formula; symmetry; system; functional; remark; result
AlFI₂* → AlI₂* + F* on Al/Ir-terminated IrAl(110); -; -; harmonic transition-state theory on rev-vdW-DF2; "this method missed its lab check on barriers; further bonds break past the saddle"; "log10 of the forward rate coefficient in s⁻¹ at 200 °C -3.5; log10 of the forward rate coefficient in s⁻¹ at 300 °C -0.7; log10 of the forward rate coefficient in s⁻¹ at 400 °C 1.2; common logarithm of the rate constant of the back reaction in s⁻¹ per site, at 300 °C and unit coverages 11.0; log10 of the fraction of gas-phase collisions with the surface that lead to reaction at 300 °C 0.0"
V₃B₄; Immm, #71; r2SCAN-optimized geometry with lattice parameters a < b < c; PBEsol + Boltzmann transport with a constant relaxation time; the same calculation in r2SCAN missed its lab check on Hall coefficients for a constant mean free path; "low-field Hall coefficient R0 for H ∥ a at T = 295 K -3.49 ×10⁻¹⁰ m³/C; normal Hall coefficient at 295 K (low field along b, negative for n-type conduction) -1.05 ×10⁻¹⁰ m³/C; ordinary Hall coefficient R0 in the low-field limit (T = 295 K, H ∥ c, negative for electrons) -1.41 ×10⁻¹⁰ m³/C; orientationally averaged weak-field ordinary Hall coefficient at 295 K -1.98 ×10⁻¹⁰ m³/C"
single-silanol-terminated (101) surface of α-cristobalite SiO₂ with a hydroxyl density of 4.9 nm⁻²; -; "etch step (*O)3TiF + HCl(g) → (*O)2TiClF···*OH (HCl adding across the Ti-O back bond; Ti in place of the reacting Si atom), supercell cross-section 1.63 nm²"; HSE06-D3(BJ)//r2SCAN+rVV10 with a ωB97M-V cluster correction; not checked against measurements; "adsorption energy of the pre-reaction complex (negative if exothermic) -0.48 eV; energy of the product state with respect to the non-interacting reactants -0.32 eV"
free-standing TiO₂(110) thin film (rutile, P42/mnm, 6 cation layers); -; pristine surface; HSE06 on r2SCAN+rVV10 geometries; "not checked against measurements; the k-mesh can miss a band edge"; mean electron affinity χ of the two faces, referenced to the bulk conduction band minimum 4.83 eV
an isolated pair of neutral H and S atoms; -; lowest electronic state found; scalar-relativistic r2SCAN; -; "E_HOMO at R = 0.25 Å -7.95 eV; E_HOMO at R = 0.3 Å -7.81 eV; E_HOMO at R = 0.35 Å -7.60 eV; E_HOMO at R = 0.4 Å -7.36 eV; E_HOMO at R = 0.45 Å -7.16 eV; E_HOMO at R = 0.5 Å -7.01 eV"
a-InGaZnO₄ model prepared by cooling at 270 K/ps; -; "Zn atom (neighbours O at 1.89, 1.92, 2.15 and 2.38 Å; nearest metal Zn at 3.03 Å; 1.73 Å from the defect) at an O vacancy (charge +2; the missing O was bonded to 1 In, 1 Ga and 1 Zn; nearest metals Zn at 1.7 Å, In at 2.1 Å, Ga at 2.9 Å, Zn at 3.2 Å and Zn at 3.5 Å)"; r²SCAN; "such values missed their lab check; a learned potential made the glass; includes a lasting rearrangement of the glass"; "electric quadrupole interaction constant C_Q(⁶⁷Zn) -37.5 MHz; quadrupolar asymmetry 0.72"
amorphous In-Ga-Zn oxide (In:Ga:Zn = 3:1:2); -; O atom (bonded to 1 In, 1 Ga and 2 Zn at 1.87 to 2.20 Å) (the lower in coupling of 2 such), defect-free, quenched sample 6; HSE06 on r2SCAN geometries; "such values missed their lab check; a learned potential made the glass"; electric quadrupole coupling constant C_Q of the O-17 nucleus -2.20 MHz
bare ruthenium(0001); -; "HfI4 adsorbed on a full inhibitor layer of aniline (bound by aniline → C6H6N* + ½ H2; 1.9 per nm²), A = 1.57 nm², P = 10 Pa"; transition-state theory on optB88-vdW//r2SCAN+rVV10; "not checked against measurements; with estimated vibrations"; log10 of the equilibrium fractional coverage by the intact molecule at 250 °C, ignoring reactions 0.0
gas-phase reaction HfCp(NMe2)3 + NH3 → Hf(NH2)(NMe2)3 + CpH; -; -; ωB97M(2)//PBE0-D3(BJ); not checked against measurements; heat of reaction at 298 K (ΔH, negative if exothermic) 96.4 kJ mol⁻¹
a-InGaO (In:Ga = 1:1); -; "O atom (bonded to 2 In and 2 Ga; to 1 In and 2 Ga without the defect; 3.56 Å from the defect) at an O vacancy (charge +2; the missing O was bonded to 3 In and 1 Ga; nearest metals In at 2.2 Å, Ga at 2.3 Å, In at 2.5 Å, In at 2.6 Å and Ga at 3.8 Å)"; LAK on r2SCAN geometries; "such values missed their lab check; a learned potential made the glass"; electric quadrupole coupling constant C_Q of the O-17 nucleus 2.28 MHz
gaseous WO2F; -; p = 10 Pa, p(N₂) = 100 Pa; unimolecular rate theory on PBE0-D3(BJ); the same calculation in ωB97M-V missed its lab check on main-group rates; "upper bound on the total one-step unimolecular decomposition rate constant, as log10(k/s⁻¹), at 100 °C -69.1; upper bound on the total one-step unimolecular decomposition rate constant, as log10(k/s⁻¹), at 200 °C -51.7; upper bound on the total one-step unimolecular decomposition rate constant, as log10(k/s⁻¹), at 300 °C -40.4; upper bound on the total one-step unimolecular decomposition rate constant, as log10(k/s⁻¹), at 400 °C -32.6"
hexagonal GaN; -; Ca–Li complex (Ca_Ga–Li_Ga), charge -2, Cs symmetry, local vibrational mode: the 3rd highest of 5 found about its light atoms, in a phonon gap; r²SCAN; "the defect has a further local mode, which wasn't calculated; further local modes may be missing"; "proportion of the vibrational mode's kinetic energy localised on the lithium of the defect 0.24; mode kinetic energy fraction on N at 1.99 Å from the defect Li atom (higher value of 2 such neighbors) 0.16; fraction of the mode's kinetic energy on one N atom 2.02 Å from the defect Li atom 0.12; fraction of the mode's kinetic energy on one N atom 2.04 Å from the defect Li atom 0.07; mode KE fraction on one nearby Ca 0.07; kinetic energy distribution (KED) fraction for the more weakly contributing of 2 N atoms located 1.99 Å from the defect Li 0.07"
gaseous GaHF2; -; name: difluorohydridogallium; CCSD(T)//ωB97X-D3(BJ); not checked against measurements; "adiabatic ionization potential with rearrangement of the cation 10.20 eV; electron affinity E(optimized neutral) − E(optimized anion) 0.93 eV; negative-ion vertical detachment energy 2.13 eV"
Cu substituting for B in free-standing single-layer h-BN; -; -; r2SCAN+rVV10; "depends on the cell's size; not checked against measurements"; formation energy when neutral (from fcc Cu and α-B) 7.58 eV
a 3-layer stack of MoS2 in AbA BaB AbA stacking; -; sites lettered from the bottom, anions in capitals; HSE06 on r2SCAN+rVV10 geometries; not checked against measurements; calculated band gap Eg 1.63 eV
La₄B₄Cl₅; C2/m, #12; r2SCAN-relaxed structure, b < c < a; r2SCAN + Boltzmann transport with a constant mean free path; not checked against measurements; "transverse Lorentz-force magnetoresistance Δρ/ρ (mean over three axes, B × MFP = 100 T nm) 1.7 %; transverse Lorentz-force magnetoresistance Δρ/ρ (mean over three axes, B × MFP = 1000 T nm) 60 %; three-axis-averaged longitudinal orbital magnetoresistance at Bλ = 100 T·nm 1.2 %; three-axis-averaged longitudinal orbital magnetoresistance at Bλ = 1000 T·nm 24 %"
FeO(OH)₂ → Fe(OH)₂ + O (gas phase); -; -; PBE0-D3(BJ)//ωB97X-D3(BJ); "not checked against measurements; the double hybrid and the other functionals disagree"; BDE at 0 K 2.76 eV
H at an interstitial site in amorphous In-Ga-Zn oxide (In:Ga:Zn = 2:1:1 at. ratio); -; model 3 (171 atoms/cell), Fermi level at EC, reservoir ½H₂; r²SCAN; "a learned potential made the glass; the activation energy is too high, to judge by measurements"; formation plus migration energy for long-range diffusion, from the lowest-energy site, charge state +1 0.00 eV
dissociative attachment of an electron to an isolated TaCl₄(NSi₂H₆) molecule to give atomic chlorine and the rearranged anion TaCl₃(NSi₂H₆)⁻; -; -; PBE0-D3(BJ)//ωB97X-D3(BJ); not checked against measurements; thermochemical threshold at 0 K 1.83 eV
a free-standing (-111) film of 6 cation layers cut from monoclinic (P21/c) HfO2; -; bare, doped with 2 In for Hf and 1 O vacancy per 44 Å² cell, dopants in the second cation layer; r2SCAN+rVV10; "not checked against measurements; the k-mesh can miss a band edge"; "ionization energy of the surface near the dopants 6.93 eV; VBM depth below the far-side vacuum level 6.85 eV; electron affinity χ on the dopant side 3.84 eV; far-side electron affinity 3.77 eV; calculated band gap Eg (counting any surface states) 3.08 eV"
WOCl₃(ads) → WCl₃(ads) + O(ads) on the W(110) surface; -; -; rev-vdW-DF2; "the saddle has no imaginary mode on a rigid slab; further bonds break past the saddle"; "dTS(W-O), breaking bond 2.71 Å; net Bader charge on the adsorbate in the activated complex -1.92 e; zero-point energy contribution to the forward activation barrier -0.03 eV"
amorphous-phase Ga₂O₃; -; "22 non-hydroxyl O atoms (those within 4 Å of the defect) at an O vacancy holding two H (charge +2; as one H on metal and a hydroxyl; the missing O was bonded to 3 Ga; nearest metals Ga at 1.8 Å, Ga at 1.9 Å, Ga at 2.4 Å, Ga at 3.1 Å and Ga at 3.5 Å)"; r²SCAN; "not checked against measurements; a learned potential made the glass; without the cell's charged background, about 0.2 eV higher per unit of positive charge"; site-averaged initial-state O 1s CLBE shift relative to the same sites without the defect 0.14 eV
3-atom Rh cluster on chlorinated monoclinic HfO2(-111), with 2.3 terminal Cl and 6.9 bridging Cl per nm²; -; lowest-energy configuration found, surface reaction allowed; r2SCAN+rVV10; "this method missed its lab check; may include a change of the surface itself; an atom lies within the surface; it reacts with the surface, and a lower structure may well be missing"; energy per atom to break the cluster up completely into isolated adatoms on the surface 0.78 eV
surface reaction Al(C₂H₅)(ads) + H(ads) → Al(ads) + C₂H₆(ads) on Al/Co-terminated CoAl(110); -; -; harmonic transition-state theory on rev-vdW-DF2; this method missed its lab check on barriers; "lg(kf/s⁻¹) at 200 °C, site-normalised, unit coverages -7.2; lg(kf/s⁻¹) at 300 °C, site-normalised, unit coverages -3.7; lg(kf/s⁻¹) at 400 °C, site-normalised, unit coverages -1.3; common logarithm of the rate constant of the back reaction in s⁻¹ per site, at 300 °C and unit coverages 3.8"
dissociative attachment process e + Nb(SiH₃)Cl₄ → Cl⁻ + Nb(SiH₃)Cl₃ in the gas phase; -; -; B2GP-PLYP-D3(BJ)//ωB97X-D3(BJ); not checked against measurements; thermochemical threshold at 0 K -0.07 eV
corundum (Al₂O₃); -; Al monovacancy (V_Al), charge -1, spin 1, about C1 symmetry, nucleus: O with 3 Al at 1.77 to 1.84 Å, 3.12 Å from the atom with the most spin; r2SCAN on HSE06 geometries; the sign means little, as η is near 1; ¹⁷O nuclear quadrupole coupling e²Qq/h -1.17 MHz
reaction SiBr3Cl* → SiBr2Cl* + Br* on Si-terminated ZrSi2(021) (axes c < a < b); -; -; r2SCAN+rVV10//rev-vdW-DF2; not checked against measurements; reaction energy at infinite separation of the adsorbed species -1.97 eV
4H-SiC; P6₃mc, #186; O–O complex (Oᵢ–Oᵢ), 4H polytype, charge -1, spin 1/2, about C1 symmetry, nucleus: Si with 2 O at 1.63 to 1.75 Å and 3 C at 1.87 to 1.95 Å, 1.95 Å from the atom with the most spin; DD-PBE0 on HSE06 geometries; this charge is never the stable one; net spin within the atom's Voronoi cell 0.016 electrons
loss of the CH₃C(O)CC(CH₃)O ligand from Mo(CH₃C(O)CC(CH₃)O)* to the Mo(110) surface, leaving Mo*; -; -; optB88-vdW//rev-vdW-DF2; the same calculation in rev-vdW-DF2 missed its lab check; ETS − EIS, with the adsorbed reactant as initial state 0.52 eV
triply charged cation [Co(C₂H₃N₃)(H₂O)₅]³⁺ in water; -; "octahedral, singlet, ligand bound by 1 ring N, protonated at ring N; ligand, in any protonation state: 1,2,4-triazole"; B3LYP-D4/C-PCM with no outer waters; -; highest harmonic frequency 3764 cm⁻¹
amorphous HfO₂ film on amorphous SiO₂; -; "Si atom (bonded to 3 O at 1.71 to 1.87 Å; 1.6 Å from the defect's centre; 2.1 Å into the amorphous SiO2 from the interface) at an O vacancy (charge -2; 3.1 Å into the amorphous SiO2 from the interface) in a stack"; r2SCAN ΔSCF on HSE06 geometries; "atoms' shifts narrowly missed their lab check; one small model of the interface; the frozen core made Si's shifts 12% too large in test molecules"; Si 2p binding energy shift with respect to the same atom without the defect -3.40 eV
pair of neutral Ar and Pd atoms in vacuum; -; lowest potential curve found, separated-atom asymptote set to zero; scalar-relativistic ωB97M-V; not checked against measurements; "pair interaction energy at an interatomic distance of 1.2 Å 48.02 eV; pair interaction energy at an interatomic distance of 1.3 Å 31.50 eV; pair interaction energy at an interatomic distance of 1.4 Å 20.56 eV; pair interaction energy at an interatomic distance of 1.5 Å 13.26 eV; pair interaction energy at an interatomic distance of 1.6 Å 8.415 eV; pair interaction energy at an interatomic distance of 1.8 Å 3.199 eV"